| Formula | Symmetry | Case | Method | Strain component in the direction normal to (001) [%] |
|---|---|---|---|---|
| tetragonal Nb₅Ta₂ | #139 | +1% biaxial strain in the (001) plane | DFT (r2SCAN) | -1.050 |
| tetragonal ordered SnTaTe₀.₂₅Se₀.₇₅ | #107 | +1% biaxial strain in the (001) plane | r2SCAN+D3(BJ) | -0.425 |
| Zr3Ru2Pt | P4/mmm | +1% biaxial strain in the (001) plane | DFT (r2SCAN) | -1.367 |
| scheelite-type VScO₄ | - | -1% biaxial strain in the (001) plane | hybrid DFT (HSE06) | 1.003 |
| AgAlGeO4 | I-4 | -2.4% biaxial strain in the (001) plane | DFT (r2SCAN) | 3.498 |
| tetragonal AlCo₃Ti₂ | #123 | -0.75% biaxial strain in the (001) plane | DFT (PBEsol) | 0.707 |
| tetragonal ordered Si₀.₅Sn₀.₅ | #82 | +0.8% biaxial strain in the (001) plane | hybrid DFT (HSE06) | -0.649 |
| tetragonal β-Bi₂O₃ | - | +1% biaxial strain in the (001) plane | DFT (r2SCAN) | -0.320 |
| tetragonal Ag₂SmGe₂ | #139 | -2% biaxial strain in the (001) plane | DFT (PBEsol) | 1.938 |